Relaxed structures from a DFT study of interstitial O near the interface of orthorhombic Hf0.5Zr0.5O2(100) on amorphous SiO2

They can include metastable forms and reference structures, such as a clean host or a free molecule. Learned potentials proposed many of the starting structures, and made any amorphous part.

A periodic cell (Hf25O175Si37Zr25), relaxed in r2SCAN:
262
Lattice="11.3069 0 0 0.0483 11.343 0 0 0 25.8547" pbc="T T T"
O 9.689 7.996 0.002
O 11.191 10.281 0.016
O 6.736 1.075 0.145
O 2.885 6.013 0.181
O 4.949 7.652 0.229
O 9.307 1.893 0.282
O 0.343 6.78 0.327
O 7.267 8.845 0.257
O 4.87 4.114 0.41
O 2.447 10.921 0.366
Zr 2.43 1.848 0.947
Hf 1.099 4.971 0.943
Zr 9.119 4.128 0.96
Hf 3.557 9.302 1.061
Zr 11.3 8.619 1.18
Zr 4.654 5.841 1.306
Zr 6.839 10.705 1.267
Hf 10.471 0.62 1.432
Hf 5.915 2.783 1.367
Hf 8.238 7.405 1.403
O 8.805 10.742 1.732
O 4.259 1.588 1.769
O 10.926 3.683 1.826
O 6.607 6.196 1.858
O 1.864 8.445 1.878
O 7.699 3.323 2.439
O 2.038 3.418 2.434
O 5.331 10.086 2.402
O 0.948 1.094 2.456
O 8.907 5.613 2.586
O 9.926 7.93 2.556
O 6.492 1.027 2.738
O 3.225 5.59 2.68
O 4.166 7.922 2.657
O 11.046 10.242 2.678
O 0.714 6.116 2.939
O 5.298 4.026 3.01
O 7.495 8.672 2.969
O 3.018 10.72 3.021
O 9.794 1.619 3.108
Zr 4.605 0.51 3.618
Zr 0.272 2.857 3.62
Zr 2.429 7.331 3.623
Zr 7.07 5.119 3.659
Zr 9.279 9.7 3.721
Hf 7.956 1.817 4.023
Hf 3.436 4.081 4.029
Hf 10.319 6.303 4.016
Hf 5.657 8.593 3.961
Hf 1.265 10.887 3.979
O 3.495 1.986 4.449
O 10.337 4.24 4.515
O 5.825 6.532 4.466
O 1.246 8.796 4.496
O 8.094 11.102 4.518
O 0.513 1.285 5.031
O 5.07 10.339 5.029
O 7.301 3.56 5.069
O 2.756 5.818 5.136
O 9.577 8.095 5.056
O 1.685 3.558 5.237
O 8.478 5.832 5.222
O 6.184 1.3 5.33
O 3.947 8.085 5.262
O 10.72 10.387 5.268
O 4.689 4.253 5.721
O 0.19 6.521 5.723
O 6.966 8.811 5.674
O 2.48 11.082 5.715
O 9.172 2.016 5.761
Zr 2.313 1.802 6.292
Zr 9.115 4.086 6.307
Zr 4.577 6.351 6.291
Zr 0.08 8.634 6.275
Zr 6.858 10.893 6.29
Hf 10.373 0.634 6.614
Hf 8.127 7.428 6.594
Hf 3.656 9.681 6.616
Hf 5.867 2.881 6.668
Hf 1.371 5.137 6.67
O 6.437 6.228 7.108
O 1.932 8.559 7.134
O 4.145 1.736 7.182
O 10.958 3.972 7.17
O 8.688 10.831 7.165
O 0.833 1.129 7.604
O 9.895 7.957 7.646
O 7.632 3.437 7.731
O 3.154 5.657 7.709
O 5.409 10.237 7.658
O 8.788 5.691 7.849
O 11.044 10.218 7.827
O 2.001 3.393 7.949
O 4.283 7.984 7.868
O 6.537 1.161 7.977
O 7.513 8.562 8.33
O 9.772 1.752 8.427
O 5.242 3.948 8.431
O 0.756 6.267 8.354
O 3.069 10.816 8.381
Zr 6.943 5.23 8.926
Zr 2.51 7.438 8.895
Zr 9.219 9.744 8.889
Zr 4.753 0.649 8.969
Zr 0.185 2.884 8.963
Hf 10.211 6.433 9.19
Hf 1.224 10.82 9.153
Hf 5.7 8.712 9.296
Hf 7.936 1.938 9.355
Hf 3.428 4.045 9.364
O 5.686 6.614 9.688
O 1.201 8.764 9.659
O 10.321 4.365 9.835
O 3.531 1.971 10.001
O 8.279 11.283 9.961
O 0.634 1.207 10.119
O 9.603 8.164 10.242
O 2.719 5.829 10.271
O 5.17 10.476 10.253
O 7.305 3.716 10.429
O 8.409 5.99 10.406
O 10.71 10.385 10.362
O 6.192 1.471 10.635
O 1.598 3.541 10.645
O 3.889 8.22 10.561
O 7.019 8.959 10.947
O 11.292 6.551 11.044
O 9.171 2.218 11.14
O 4.665 4.307 11.062
O 2.257 10.828 11.139
Zr 2.182 1.548 11.533
Zr 9.054 4.293 11.506
Zr 4.443 6.418 11.468
Zr 0.131 8.676 11.465
Hf 10.012 0.429 11.659
Zr 6.75 10.97 11.685
Hf 8.232 7.579 11.845
Hf 1.217 5.259 11.866
Hf 5.917 3.058 12.118
O 6.38 6.404 12.164
O 1.825 8.222 12.306
Hf 3.337 9.515 12.364
O 0.275 1.485 12.615
O 10.851 3.973 12.57
O 8.485 11.121 12.583
O 2.994 5.802 12.847
O 9.854 8.253 12.9
O 11.015 10.36 12.938
O 3.468 0.959 12.992
O 8.783 5.835 12.994
O 6.092 1.27 13.139
O 5.177 10.381 13.108
O 4.603 7.753 13.212
O 1.901 3.26 13.288
O 7.464 3.825 13.25
Si 0.29 2.853 13.454
O 7.283 8.315 13.547
O 4.537 3.408 13.58
Si 6.103 7.261 13.586
Si 4.809 0.5 13.795
O 0.782 5.827 13.784
Si 10.314 9.363 14.021
Si 7.822 5.18 14.15
O 2.658 9.848 14.219
Si 2.257 6.098 14.34
Si 3.171 3.496 14.398
O 6.489 6.035 14.622
O 0.238 8.72 14.839
O 11.117 2.59 14.926
O 9.188 9.832 15.09
O 2.895 4.873 15.189
O 2.501 7.42 15.199
Si 1.819 8.89 15.203
O 4.789 0.657 15.421
O 2.885 2.338 15.5
O 8.726 5.04 15.485
O 0.356 0.168 15.981
Si 11.101 1.65 16.235
O 9.004 7.565 16.325
Si 4.144 1.826 16.372
O 5.112 3.143 16.506
O 9.541 1.502 16.633
Si 9.33 6.028 16.629
Si 9.028 9.163 16.572
O 1.728 9.428 16.748
O 11.182 4.561 16.811
O 10.969 6.004 16.8
Si 0.501 10.388 17.174
O 7.562 3.067 17.29
O 0.599 2.383 17.441
O 7.638 9.482 17.388
O 10.354 9.653 17.398
Si 6.103 3.593 17.703
O 3.735 1.408 17.889
Si 8.728 2.142 17.869
O 6.2 5.179 18.043
O 8.78 5.574 18.079
Si 11.196 3.635 18.187
O 0.854 11.211 18.522
O 8.055 0.951 18.712
O 9.776 3.05 18.732
Si 7.025 9.017 18.846
Si 7.42 5.861 18.904
O 5.611 2.808 19.028
O 7.34 7.454 19.042
O 5.428 9.108 19.204
Si 4.321 1.885 19.342
O 0.695 4.312 19.371
O 1.299 6.907 19.725
O 7.779 9.953 19.933
Si 8.431 0.06 20.003
Si 0.298 10.92 20.008
O 4.8 0.583 20.148
O 10.057 11.257 20.101
O 0.501 9.346 20.188
O 3.345 2.688 20.376
O 7.489 5.192 20.368
Si 1.182 5.438 20.397
O 3.073 8.778 20.456
Si 1.555 8.234 20.626
Si 4.684 8.841 20.64
O 2.648 5.107 20.95
O 0.986 0.46 21.127
O 5.109 4.416 21.171
O 7.969 0.865 21.296
Si 3.612 3.925 21.428
O 5.204 7.481 21.355
Si 6.62 4.679 21.633
Si 4.717 0.215 21.729
O 0.193 5.509 21.681
O 5.082 9.983 21.726
O 7.271 3.304 22.158
O 1.13 7.907 22.157
O 3.269 0.463 22.335
Si 7.246 1.719 22.419
Si 1.699 0.684 22.546
O 5.744 1.137 22.574
O 6.531 5.797 22.807
Si 0.477 6.592 22.862
Si 5.478 7.031 22.892
O 3.434 3.664 23.024
O 1.412 2.168 23.133
O 4.104 6.668 23.652
O 10.417 6.767 23.694
O 1.245 10.951 23.661
O 8.101 1.483 23.775
O 6.179 8.226 23.753
O 1.63 6.156 23.893
Si 2.535 2.862 24.121
Si 2.841 6.932 24.673
O 3.313 1.727 24.952
O 2.664 8.466 25.154
Si 7.928 1.931 25.289
Si 10.197 6.446 25.282
Si 5.885 8.681 25.258
Si 1.145 11.115 25.251
O 1.895 3.595 25.476
O 10.691 4.796 25.527
O 5.21 10.108 25.631
O 7.432 3.427 25.662
O 0.598 1.239 25.78
O 8.648 5.904 25.823

A periodic cell (Hf25O175Si37Zr25), relaxed in r2SCAN:
262
Lattice="11.3069 0 0 0.0483 11.343 0 0 0 25.8547" pbc="T T T"
O 11.161 10.304 0.036
O 2.875 6.043 0.131
O 6.718 1.085 0.171
O 4.919 7.695 0.215
O 9.298 1.882 0.252
O 0.336 6.799 0.308
O 7.247 8.874 0.272
O 4.867 4.14 0.409
O 2.421 10.953 0.371
Zr 9.11 4.141 0.929
Hf 1.089 4.994 0.935
Zr 2.415 1.861 0.958
Hf 3.533 9.347 1.091
Zr 11.293 8.628 1.177
Zr 4.634 5.879 1.278
Zr 6.83 10.723 1.3
Hf 10.456 0.633 1.436
Hf 5.899 2.799 1.365
Hf 8.228 7.416 1.389
O 8.795 10.759 1.748
O 4.247 1.606 1.787
O 10.916 3.697 1.807
O 6.589 6.215 1.843
O 1.85 8.457 1.895
O 7.69 3.334 2.424
O 2.023 3.425 2.442
O 5.323 10.096 2.431
O 0.933 1.102 2.462
O 9.916 7.939 2.547
O 3.204 5.595 2.647
O 8.895 5.624 2.567
O 4.157 7.928 2.658
O 11.036 10.25 2.683
O 6.477 1.042 2.754
O 0.7 6.127 2.927
O 5.291 4.033 3.014
O 7.49 8.678 2.971
O 3.007 10.726 3.008
O 9.782 1.64 3.105
Zr 4.597 0.519 3.631
Zr 0.261 2.868 3.614
Zr 7.062 5.126 3.642
Zr 2.421 7.335 3.622
Zr 9.272 9.705 3.723
Hf 7.949 1.829 4.022
Hf 3.429 4.09 4.014
Hf 10.306 6.31 4.006
Hf 5.652 8.596 3.966
Hf 1.254 10.895 3.981
O 3.487 1.997 4.453
O 10.325 4.248 4.505
O 5.82 6.534 4.462
O 1.246 8.805 4.498
O 8.091 11.111 4.521
O 0.506 1.294 5.031
O 5.064 10.344 5.038
O 7.295 3.569 5.061
O 2.758 5.819 5.12
O 9.576 8.098 5.052
O 1.677 3.565 5.23
O 8.471 5.838 5.213
O 6.179 1.304 5.337
O 3.945 8.087 5.263
O 10.717 10.392 5.27
O 4.681 4.253 5.72
O 0.191 6.524 5.709
O 6.966 8.816 5.673
O 2.481 11.089 5.708
O 9.166 2.021 5.76
Zr 2.31 1.812 6.289
Zr 9.109 4.091 6.3
Zr 4.58 6.349 6.285
Zr 0.081 8.635 6.272
Zr 6.856 10.897 6.292
Hf 10.369 0.639 6.612
Hf 8.127 7.429 6.59
Hf 3.655 9.684 6.615
Hf 5.86 2.886 6.667
Hf 1.369 5.139 6.659
O 6.436 6.228 7.105
O 1.935 8.556 7.126
O 4.143 1.737 7.185
O 10.955 3.975 7.161
O 8.686 10.834 7.169
O 0.831 1.13 7.602
O 9.897 7.954 7.639
O 7.63 3.434 7.725
O 3.152 5.659 7.7
O 5.41 10.236 7.661
O 8.784 5.692 7.843
O 11.043 10.219 7.825
O 2.001 3.395 7.94
O 4.288 7.983 7.867
O 6.536 1.161 7.985
O 0.758 6.265 8.344
O 7.517 8.562 8.326
O 9.771 1.75 8.428
O 5.242 3.952 8.43
O 3.069 10.817 8.378
Zr 6.947 5.221 8.922
Zr 2.518 7.433 8.886
Zr 9.222 9.741 8.888
Zr 4.755 0.642 8.97
Zr 0.183 2.89 8.958
Hf 1.221 10.829 9.144
Hf 10.215 6.423 9.181
Hf 5.708 8.707 9.295
Hf 7.939 1.931 9.36
Hf 3.427 4.043 9.36
O 1.212 8.769 9.639
O 5.697 6.609 9.687
O 10.302 4.356 9.818
O 3.533 1.968 9.995
O 8.286 11.278 9.972
O 0.636 1.214 10.117
O 9.611 8.157 10.232
O 2.735 5.829 10.27
O 5.171 10.466 10.256
O 7.306 3.704 10.422
O 8.416 5.981 10.412
O 10.715 10.387 10.36
O 1.602 3.553 10.631
O 3.899 8.211 10.557
O 6.195 1.456 10.651
O 7.033 8.948 10.947
O 11.319 6.545 11.015
O 4.665 4.294 11.065
O 2.252 10.824 11.131
O 9.173 2.208 11.154
Zr 0.149 8.67 11.435
Zr 2.185 1.547 11.521
Zr 9.049 4.283 11.509
Zr 4.464 6.407 11.465
Hf 10.008 0.416 11.675
Zr 6.754 10.956 11.694
Hf 8.249 7.559 11.845
Hf 1.245 5.278 11.866
Hf 5.91 3.034 12.126
O 6.398 6.383 12.164
O 1.836 8.209 12.293
Hf 3.347 9.502 12.331
O 10.882 3.997 12.517
O 0.276 1.483 12.625
O 8.484 11.11 12.602
O 3.02 5.81 12.86
O 9.918 8.172 12.873
O 11.006 10.323 12.94
O 3.472 0.957 12.97
O 8.788 5.806 13.023
O 5.177 10.36 13.088
O 6.079 1.251 13.171
O 7.455 3.804 13.24
O 4.625 7.745 13.203
O 1.923 3.274 13.257
Si 0.306 2.881 13.412
O 7.306 8.295 13.537
O 4.551 3.412 13.595
Si 6.12 7.247 13.582
Si 4.788 0.464 13.795
O 0.808 5.845 13.797
Si 10.366 9.268 14.005
Si 7.812 5.144 14.166
O 2.706 9.842 14.205
Si 3.177 3.497 14.393
Si 2.286 6.115 14.352
O 6.496 6.029 14.629
O 0.315 8.704 14.833
O 11.117 2.713 14.887
O 9.211 9.571 15.087
O 2.9 4.868 15.196
O 2.539 7.429 15.236
Si 1.878 8.917 15.223
O 4.695 0.556 15.423
O 2.866 2.327 15.471
O 8.665 4.925 15.519
O 0.423 0.274 15.959
Si 11.158 1.764 16.192
Si 4.062 1.731 16.377
O 9.504 7.297 16.465
O 9.606 1.563 16.573
O 5.133 2.947 16.551
Si 9.194 8.897 16.57
O 1.756 9.53 16.746
Si 9.397 5.705 16.752
O 10.794 4.949 17.07
Si 0.505 10.484 17.151
O 0.634 2.626 17.317
O 7.717 9.095 17.264
O 10.404 9.664 17.363
O 7.548 2.8 17.481
Si 6.075 3.316 17.809
O 3.554 1.359 17.881
Si 8.837 1.975 17.925
Si 11.129 3.762 18.142
O 8.633 5.476 18.148
O 6.096 4.889 18.157
O 0.645 0.041 18.497
O 8.403 0.591 18.633
O 9.832 2.964 18.755
Si 7.09 8.79 18.75
Si 7.273 5.668 18.962
O 6.972 7.224 18.973
O 5.535 2.518 19.099
O 5.597 9.269 19.225
O 0.703 4.348 19.337
Si 4.13 1.773 19.363
O 1.411 6.915 19.671
O 8.199 9.464 19.726
Si 8.668 10.989 19.914
O 0.702 9.376 19.971
Si 0.386 10.938 20.022
O 4.426 0.428 20.172
O 3.274 2.691 20.41
Si 1.204 5.463 20.363
O 3.191 8.803 20.425
O 10.159 11.121 20.443
O 7.46 5.136 20.473
Si 1.67 8.254 20.551
Si 4.795 8.933 20.621
O 2.645 5.115 20.972
O 7.591 0.135 21.095
O 1.173 0.435 21.1
O 7.96 1.582 21.094
O 5.105 4.388 21.207
O 5.285 7.558 21.324
Si 3.594 3.925 21.448
O 0.184 5.598 21.621
Si 4.677 0.22 21.762
Si 6.562 4.765 21.764
O 5.173 10.021 21.771
O 1.124 7.989 22.065
O 5.681 1.299 22.434
Si 7.164 1.926 22.481
O 7.204 3.518 22.543
O 3.308 0.383 22.558
Si 1.734 0.661 22.59
Si 0.466 6.682 22.801
O 6.462 5.925 22.876
Si 5.447 7.176 22.891
O 1.434 2.154 23.145
O 3.42 3.695 23.051
O 4.044 6.838 23.6
O 10.413 6.824 23.663
O 1.167 10.952 23.67
O 8.005 1.416 23.767
O 1.607 6.253 23.846
O 6.157 8.352 23.761
Si 2.535 2.877 24.14
Si 2.801 7.014 24.658
O 3.332 1.769 24.989
O 2.604 8.528 25.19
Si 7.907 1.915 25.283
Si 10.191 6.472 25.25
Si 5.861 8.743 25.278
Si 1.111 11.131 25.26
O 1.873 3.613 25.481
O 10.684 4.821 25.501
O 7.427 3.421 25.647
O 5.186 10.16 25.679
O 0.581 1.262 25.784
O 8.641 5.922 25.799
O 9.678 8.014 25.847

A periodic cell (Hf25O175Si37Zr25), relaxed in r2SCAN:
262
Lattice="11.3069 0 0 0.0483 11.343 0 0 0 25.8547" pbc="T T T"
O 11.171 10.265 0.03
O 6.724 1.064 0.148
O 2.897 5.995 0.124
O 4.969 7.647 0.223
O 9.303 1.859 0.252
O 0.377 6.777 0.268
O 7.287 8.845 0.251
O 2.436 10.893 0.341
O 4.895 4.117 0.378
Zr 9.122 4.107 0.924
Zr 2.413 1.829 0.964
Hf 1.114 4.983 0.959
Hf 3.559 9.273 1.01
Zr 11.294 8.59 1.169
Hf 5.912 2.773 1.34
Zr 4.647 5.83 1.285
Zr 6.827 10.692 1.267
Hf 10.455 0.604 1.433
Hf 8.24 7.38 1.368
O 8.791 10.739 1.738
O 4.251 1.6 1.775
O 10.922 3.679 1.817
O 6.606 6.185 1.831
O 1.869 8.435 1.844
O 7.683 3.316 2.409
O 5.309 10.079 2.388
O 0.925 1.082 2.461
O 2.023 3.395 2.455
O 9.905 7.921 2.532
O 3.17 5.575 2.624
O 8.903 5.599 2.563
O 4.161 7.904 2.639
O 6.479 1.018 2.737
O 11.034 10.225 2.676
O 0.688 6.136 2.911
O 7.482 8.662 2.949
O 5.278 4.047 2.982
O 3 10.738 3.022
O 9.776 1.62 3.099
Zr 4.587 0.508 3.613
Zr 0.253 2.851 3.617
Zr 7.061 5.117 3.633
Zr 2.423 7.333 3.604
Zr 9.26 9.694 3.708
Hf 5.649 8.591 3.945
Hf 7.94 1.814 4.012
Hf 3.423 4.081 4.008
Hf 10.299 6.302 4.003
Hf 1.248 10.884 3.977
O 5.815 6.529 4.447
O 3.495 1.994 4.455
O 10.328 4.245 4.507
O 1.24 8.792 4.48
O 8.086 11.1 4.514
O 0.5 1.285 5.034
O 7.288 3.56 5.048
O 9.569 8.09 5.04
O 5.062 10.338 5.021
O 2.75 5.818 5.105
O 1.674 3.56 5.234
O 8.463 5.833 5.207
O 3.938 8.087 5.25
O 6.179 1.299 5.334
O 10.708 10.384 5.267
O 4.68 4.258 5.709
O 0.182 6.523 5.706
O 6.96 8.812 5.659
O 2.469 11.086 5.713
O 9.162 2.02 5.751
Zr 2.302 1.807 6.288
Zr 9.102 4.087 6.295
Zr 4.569 6.351 6.275
Zr 0.072 8.635 6.265
Zr 6.848 10.892 6.284
Hf 10.363 0.639 6.609
Hf 8.119 7.431 6.582
Hf 3.648 9.684 6.607
Hf 5.852 2.885 6.661
Hf 1.36 5.141 6.655
O 6.425 6.239 7.098
O 1.924 8.56 7.12
O 4.131 1.746 7.183
O 10.945 3.982 7.16
O 8.676 10.843 7.164
O 0.821 1.139 7.609
O 9.885 7.966 7.634
O 7.616 3.444 7.718
O 3.14 5.668 7.691
O 5.397 10.243 7.654
O 8.777 5.699 7.837
O 11.035 10.227 7.827
O 1.986 3.405 7.949
O 4.274 7.99 7.863
O 6.519 1.171 7.987
O 0.746 6.279 8.341
O 7.506 8.573 8.319
O 9.757 1.766 8.421
O 5.228 3.962 8.425
O 3.056 10.823 8.375
Zr 6.933 5.236 8.914
Zr 2.5 7.446 8.884
Zr 9.208 9.758 8.886
Zr 4.735 0.655 8.97
Zr 0.167 2.9 8.96
Hf 10.203 6.444 9.177
Hf 1.21 10.845 9.151
Hf 5.696 8.72 9.289
Hf 7.922 1.947 9.354
Hf 3.416 4.055 9.36
O 5.684 6.623 9.685
O 1.204 8.787 9.652
O 10.303 4.381 9.816
O 3.513 1.983 9.993
O 8.269 11.296 9.96
O 0.609 1.23 10.132
O 9.599 8.178 10.233
O 2.718 5.843 10.267
O 5.156 10.48 10.252
O 7.291 3.725 10.419
O 8.4 6.005 10.396
O 10.701 10.404 10.363
O 3.885 8.223 10.558
O 6.18 1.478 10.655
O 1.593 3.565 10.653
O 7.019 8.973 10.939
O 11.296 6.571 11.024
O 9.166 2.237 11.138
O 4.651 4.312 11.066
O 2.254 10.858 11.136
Zr 2.165 1.581 11.536
Zr 9.039 4.309 11.493
Zr 4.448 6.422 11.466
Zr 0.124 8.694 11.453
Hf 10.007 0.451 11.667
Zr 6.739 10.983 11.691
Hf 8.234 7.59 11.838
Hf 1.22 5.297 11.872
Hf 5.9 3.066 12.136
O 6.385 6.409 12.163
O 1.815 8.242 12.302
Hf 3.339 9.52 12.318
O 10.859 4.024 12.529
O 0.261 1.521 12.646
O 8.471 11.153 12.588
O 2.99 5.846 12.857
O 9.873 8.243 12.895
O 10.985 10.377 12.94
O 3.463 1.035 12.985
O 8.785 5.846 12.989
O 5.15 10.406 13.082
O 6.071 1.289 13.177
O 7.459 3.837 13.237
O 4.613 7.764 13.21
O 1.883 3.311 13.319
Si 0.266 2.913 13.448
O 7.286 8.333 13.532
O 4.537 3.474 13.604
Si 6.112 7.272 13.583
Si 4.773 0.51 13.798
O 0.78 5.888 13.798
Si 10.316 9.353 14.022
Si 7.831 5.183 14.147
O 2.687 9.9 14.18
Si 2.256 6.171 14.348
Si 3.168 3.557 14.416
O 6.516 6.059 14.629
O 0.279 8.79 14.836
O 10.988 2.742 14.899
O 9.183 9.728 15.119
O 2.884 4.938 15.204
O 2.497 7.494 15.221
Si 1.848 8.988 15.203
O 4.7 0.609 15.427
O 2.895 2.408 15.525
O 8.744 4.985 15.465
O 0.367 0.383 16
Si 11.045 1.846 16.244
O 9.493 7.446 16.305
Si 4.108 1.793 16.395
O 5.209 2.99 16.553
Si 9.437 5.871 16.648
Si 9.183 9.017 16.598
O 9.521 1.606 16.699
O 1.757 9.626 16.716
O 10.905 5.254 16.997
Si 0.512 10.566 17.16
O 0.523 2.757 17.325
O 7.777 9.152 17.442
O 10.42 9.739 17.385
O 7.601 2.979 17.623
Si 6.085 3.454 17.831
O 3.608 1.412 17.9
Si 8.688 1.893 18.039
O 8.608 5.729 18.001
Si 11.316 4.094 18.056
O 6.095 5.046 18.109
O 0.694 0.086 18.517
O 8.057 0.541 18.641
O 9.91 3.787 18.888
Si 7.315 5.771 18.924
Si 7.064 8.876 18.904
O 5.524 2.66 19.113
O 1.117 4.57 19.102
O 7.085 7.315 19.213
O 5.49 9.209 19.244
O 9.715 2.385 19.256
Si 4.167 1.831 19.386
O 1.571 7.063 19.707
O 7.915 9.693 20.018
Si 0.307 11.009 20.018
O 0.651 9.45 20.066
Si 8.484 11.196 20.067
O 4.552 0.499 20.184
O 7.521 5.038 20.343
Si 1.418 5.575 20.311
O 10.056 11.173 20.295
O 3.261 2.701 20.435
Si 1.667 8.376 20.646
O 3.17 8.964 20.604
Si 4.785 8.93 20.702
O 2.816 5.197 20.994
O 1.031 0.524 21.129
O 7.815 0.746 21.238
O 5.182 4.261 21.245
O 5.241 7.524 21.37
Si 3.645 3.917 21.478
O 0.314 5.601 21.513
Si 6.691 4.596 21.653
Si 4.679 0.223 21.782
O 5.247 10.044 21.799
O 1.089 8.015 22.123
O 7.399 3.256 22.201
Si 7.233 1.669 22.398
O 3.255 0.368 22.474
O 5.672 1.261 22.529
Si 1.689 0.679 22.583
O 6.592 5.777 22.764
Si 0.508 6.63 22.768
Si 5.538 7.009 22.878
O 3.42 3.681 23.07
O 1.422 2.161 23.177
O 4.17 6.632 23.644
O 10.45 6.706 23.629
O 1.158 10.945 23.66
O 8.062 1.355 23.76
O 1.675 6.191 23.785
O 6.243 8.186 23.76
Si 2.542 2.859 24.159
Si 2.876 6.914 24.617
O 3.328 1.73 24.989
O 2.711 8.449 25.105
Si 10.223 6.421 25.231
Si 5.91 8.667 25.245
Si 7.922 1.887 25.257
Si 1.116 11.1 25.252
O 1.893 3.581 25.515
O 10.712 4.783 25.519
O 7.445 3.395 25.61
O 5.227 10.094 25.607
O 0.588 1.224 25.791
O 8.662 5.882 25.784
O 9.705 7.964 25.816
